First-principles data

Crystal; Symmetry; Method; Result
ScCoB; Pnma, No. 62; r²SCAN; "Drude plasma frequency 3.47 eV; vF,rms 3.73 ×10⁵ m/s; electrical resistivity times electron MFP 15.4 ×10⁻¹⁶ Ω m²; lowest Drude plasma frequency 1.16 eV; maximum Drude plasma frequency 4.40 eV; ρλ along the most favorable axis 9.19 ×10⁻¹⁶ Ω m²"
Sr2Al2Ge2P; C2/m, No. 12; r²SCAN; "Drude plasma frequency 2.83 eV; vF,rms 4.55 ×10⁵ m/s; electrical resistivity times electron MFP 29.7 ×10⁻¹⁶ Ω m²; lowest Drude plasma frequency 1.59 eV; maximum Drude plasma frequency 4.09 eV; ρλ along the most favorable axis 15.6 ×10⁻¹⁶ Ω m²"
FeTaSe4; P2/m, No. 10; r2SCAN+rVV10; "Drude plasma frequency 1.60 eV; vF,rms 3.03 ×10⁵ m/s; electrical resistivity times electron MFP 64.0 ×10⁻¹⁶ Ω m²; lowest Drude plasma frequency 0.64 eV; maximum Drude plasma frequency 2.21 eV; ρλ along the most favorable axis 35.4 ×10⁻¹⁶ Ω m²"
Sc2NbRh5B2; P4/mbm; r²SCAN; "Drude plasma frequency 3.83 eV; vF,rms 4.59 ×10⁵ m/s; electrical resistivity times electron MFP 16.8 ×10⁻¹⁶ Ω m²; lowest Drude plasma frequency 1.95 eV; maximum Drude plasma frequency 6.03 eV; ρλ along the most favorable axis 7.24 ×10⁻¹⁶ Ω m²"
CoNiZnAl; P4mm, No. 99; r²SCAN; "Drude plasma frequency 4.40 eV; vF,rms 5.36 ×10⁵ m/s; electrical resistivity times electron MFP 14.3 ×10⁻¹⁶ Ω m²; lowest Drude plasma frequency 3.59 eV; maximum Drude plasma frequency 4.75 eV; ρλ along the most favorable axis 11.8 ×10⁻¹⁶ Ω m²"
RhPtAl; Pnma, No. 62; r²SCAN; "Drude plasma frequency 3.14 eV; vF,rms 3.25 ×10⁵ m/s; electrical resistivity times electron MFP 18.7 ×10⁻¹⁶ Ω m²; lowest Drude plasma frequency 2.64 eV; maximum Drude plasma frequency 3.62 eV; ρλ along the most favorable axis 16.2 ×10⁻¹⁶ Ω m²"
A15 Ta3Sn; -; r²SCAN; "Drude plasma frequency 3.92 eV; vF,rms 2.84 ×10⁵ m/s; electrical resistivity times electron MFP 10.9 ×10⁻¹⁶ Ω m²"
Nb5Si2As; I4/mcm; r²SCAN; "Drude plasma frequency 4.51 eV; vF,rms 5.07 ×10⁵ m/s; electrical resistivity times electron MFP 12.7 ×10⁻¹⁶ Ω m²; lowest Drude plasma frequency 4.35 eV; maximum Drude plasma frequency 4.82 eV; ρλ along the most favorable axis 11.6 ×10⁻¹⁶ Ω m²"
Pt2RhS6; C2/m, No. 12; r2SCAN+rVV10; "Drude plasma frequency 1.94 eV; vF,rms 2.74 ×10⁵ m/s; electrical resistivity times electron MFP 38.2 ×10⁻¹⁶ Ω m²; lowest Drude plasma frequency 1.16 eV; maximum Drude plasma frequency 2.44 eV; ρλ along the most favorable axis 24.8 ×10⁻¹⁶ Ω m²"
YMgAu2; Fm-3m, No. 225; r²SCAN; "Drude plasma frequency 6.74 eV; vF,rms 8.67 ×10⁵ m/s; electrical resistivity times electron MFP 9.71 ×10⁻¹⁶ Ω m²"
L12 Pu3Ga; -; r²SCAN; "Drude plasma frequency 3.02 eV; vF,rms 3.78 ×10⁵ m/s; electrical resistivity times electron MFP 22.5 ×10⁻¹⁶ Ω m²; current spin polarization -33 %"
Rb2CrAs2; Ibam, No. 72; r2SCAN+rVV10; "Drude plasma frequency 1.76 eV; vF,rms 2.29 ×10⁵ m/s; electrical resistivity times electron MFP 42.5 ×10⁻¹⁶ Ω m²; lowest Drude plasma frequency 0.73 eV; maximum Drude plasma frequency 2.86 eV; ρλ along the most favorable axis 19.2 ×10⁻¹⁶ Ω m²"